We ran r2SCAN on the point defect Co_Al in LiAlO2 (lithium aluminate) in P4_12_12 (sublattice concentration 1/8) and found that its substitution energy is 5.9 eV.
We ran LDA on the point defect Ag_Hg in HgPtMgSi in P6_3mc (sublattice concentration 1/8) (remark: doubtful: it includes the strain energy of another functional's geometry) and found that its substitution energy is -0.4 eV.
We ran PET-OMAD-S (machine-learned potential) on Cd substituting for In (next to 3 As and 1 Sb) in InAlSbAs in P3m1 (1 in 9) and found that its substitution energy is 0.4 eV.
We ran PET-MAD-S 1.6 (machine-learned potential) on As substituting for S (next to 3 Nb) in NbMoSSe3 in P3m1 (1 in 6) (remark: doubtful: it includes the strain energy of another functional's geometry) and found that its substitution energy is 1.9 eV.
When the point defect Mo_Nb in NbTiB2 in Amm2 (sublattice concentration 1/7) is calculated with LDA (remark: doubtful: it includes the strain energy of another functional's geometry), the substitution energy is 0.0 eV.
When the point defect Sb_As in GaAs (gallium arsenide) (sublattice concentration 1/16) is calculated with LDA (remark: doubtful: it includes the strain energy of another functional's geometry), the substitution energy is 0.6 eV.
We ran PBEsol on the point defect Sc_Ti in TiSi (titanium monosilicide) in Cmmm (sublattice concentration 1/16) and found that its substitution energy is 0.3 eV.
When the point defect Pb_Ge (next to 4 Pd and 5 Pt) in PtPdGe in Cm (sublattice concentration 1/9) is calculated with optB88-vdW, the substitution energy is 1.8 eV.
We ran PBEsol on the point defect Cd_Al (site 2 of 3) in Al3Ga4As7 in R3m (sublattice concentration 1/9) (remark: doubtful: it relaxed to a cell whose proportions differ from the given one's by over 8%) and found that its substitution energy is 1.4 eV.
When the point defect B_Ge in beta-germanium nitride (sublattice concentration 1/12) is calculated with PET-OMat-S (machine-learned potential), the substitution energy is 0.3 eV.
When the point defect Pt_Ni in Ni2HfSi2 in I4/mmm (sublattice concentration 1/10) is calculated with MACE-MPA-0 (machine-learned potential), the substitution energy is -0.1 eV.
When Cu substituting for Zn in Mg3ZnO4 in C2/m (1 in 4) is calculated with PBEsol, the substitution energy is 2.2 eV.
When the point defect S_Cl in ZrCl3 (zirconium trichloride) in P6_3/mcm (sublattice concentration 1/18) is calculated with PET-OMat-S (machine-learned potential) (remark: doubtful: it includes the strain energy of another functional's geometry), the substitution energy is 0.7 eV.
When the point defect F_O (next to 1 Nb and 2 Ta) in NbTaO5 in Pmc2_1 (sublattice concentration 1/20) is calculated with LDA (remark: doubtful: it includes the strain energy of another functional's geometry), the substitution energy is -0.1 eV.
When the point defect Zn_Ga (next to 3 As and 1 P) in Ga2In6PAs7 in Pm (sublattice concentration 1/4) is calculated with r2SCAN+rVV10, the substitution energy is 0.8 eV.
We ran BLYP on the point defect S_Se (site 1 of 5) in Cd8Se5Te3 in Cm (sublattice concentration 1/10) (remark: doubtful: it includes the strain energy of another functional's geometry) and found that its substitution energy is 0.0 eV.
We ran LDA on the point defect Ta_Zr in TiZrSi4 in F222 (sublattice concentration 1/6) (remark: doubtful: it includes the strain energy of another functional's geometry) and found that its substitution energy is 0.0 eV.
When the point defect Pt_Ni in CoNiSi4 in R-3m (sublattice concentration 1/4) is calculated with LDA (remark: doubtful: it includes the strain energy of another functional's geometry), the substitution energy is 0.3 eV.
We ran r2SCAN on the point defect Hf_V in VLuS4 in I4_1/amd (sublattice concentration 1/6) (remark: doubtful: it includes the strain energy of another functional's geometry) and found that its substitution energy is -0.4 eV.
When the point defect In_Mg in normal spinel magnesium gallate (sublattice concentration 1/4) is calculated with r2SCAN (remark: doubtful: it includes the strain energy of another functional's geometry), the substitution energy is 4.7 eV.
We ran PET-OMat-S (machine-learned potential) on the point defect Ta_Ti (site 1 of 2) in Ti2ZrHfS8 in Pm (sublattice concentration 1/4) and found that its substitution energy is 0.8 eV.
When the point defect Cd_Ag in CuAgLa2Si2 in P-6m2 (sublattice concentration 1/4) is calculated with PBE+D3 (remark: doubtful: it includes the strain energy of another functional's geometry), the substitution energy is 0.3 eV.
When Ag substituting for Cd in HCdOCl in P63mc (1 in 8) is calculated with PBEsol, the substitution energy is 2.7 eV.
We ran PET-OMat-S (machine-learned potential) on Zn substituting for Co in TaNbCo4 in F-43m (1 in 16) and found that its substitution energy is 0.3 eV.